Formula & Symmetry & System & Method & Remark & Result \\
\hline
cubic La$_2$O$_3$ & Ia-3, cubic & interstitial chlorine & HSE06 & a lower state may be missing; r2SCAN misplaces the host's 4f levels; the host's gap may be too narrow; the guest may have taken a host atom's site; this method missed its lab check & (+/-) thermodynamic transition level above the valence band edge 1.26 eV; (+/-) thermodynamic transition level below the conduction band edge 3.68 eV \\
the aqueous cleavage of the Si-H bond of SiH(SiH3)2-H (a cluster model of silicon) by HF & - & no further explicit waters, etchant at 1 mol/L, direct path with no adduct & DLPNO-CCSD(T)/CBS//B3LYP-D4 plus ωB97M-V/SMD solvation & this method missed its lab check & ΔG(separated reactants → reactant complex) at 25 °C 20.0 kJ/mol; Gibbs free energy of activation for Si–F bond formation, Si–H bond cleavage and H transfer at 25 °C relative to the separated reactants 183.0 kJ/mol; G$_{rel}$ of the product complex (25 °C, reference: infinitely separated reactants) -58.3 kJ/mol \\
initially bare Ag(100), after adsorbing 0.8 O per nm² & - & 1.33 nm² cell & RPBE//r2SCAN+rVV10 & r2SCAN+rVV10 missed its lab check on level shifts & E$_{vac}$ − E$_F$ 4.20 eV; modification-induced work function change, ΔΦ 0.15 eV \\
4H-SiC(000-1) with one H on each top C atom, after adsorbing 6.1 O per nm² & - & surface unit cell of 0.98 nm² & r2SCAN+rVV10 & a rebuilt layer, which a real surface needn't reach; on the hexagonally stacked one of this polytype's two terraces; this coverage is unstable against its neighbours, or a lower structure was missed & mean Bader charge before the modification, lifted surface C bonded to 1 O of the added atoms -2.19 e; mean Bader charge after the modification, lifted surface C bonded to 1 O of the added atoms 0.54 e \\
a bilayer of H-WSeTe (Te-W-Se from the bottom) on H-WSeTe (Se-W-Te from the bottom) in AbA BcB stacking & - & sites lettered from the bottom, anions in capitals & rev-vdW-DF2 & not checked against measurements; sensitive to the choice of valence shells & interlayer distance between facing atomic planes 3.560 Å \\
bare TiN(100) & - & surface Ti atom (bonded to 5 N, and to Al of the adsorbate; 0.1 Å below the adsorbate-free surface's top heavy atom) beside the adsorbed product of the step AlMe3 → AlMe2* + Me*, coverage 0.86 per nm² & r2SCAN on r2SCAN+rVV10 geometries & the program warned about the relaxation's electronic state; the product may have lower forms & ground-state QTAIM charge of Ti 1.60 e; Bader charge on Ti in the core-hole state, including the charge of the hole 1.20 e \\
bare Ta(110) & - & C atom (in C2H5Zn; bonded to 2 H, C and Zn) of reacted ZnEt2 (split into C2H5Zn (on Ta) and C2H5 (on Ta)), coverage 0.81 per nm² & r2SCAN on r2SCAN+rVV10 geometries & other products may be lower; a charge-transfer final state, so the main line may lie higher & Bader charge on C in the core-hole state, including the charge of the hole -1.13 e; Bader electron gain ΔN of the adsorbate in response to core ionization (overestimates the transferred charge) 0.68 \\
Ir(acac)(CO)$_2$* = Ir(acac)(CO)* + CO* on Zn-covered Ir(111), 15.5 Zn per nm² & - & 1.61 nm² cell, acac: acetylacetonate & rev-vdW-DF2 & this method missed its lab check on clean surfaces' barriers & forward activation barrier from the adsorbed reactant 1.18 eV; saddle-point energy with respect to the gaseous reactant 0.30 eV \\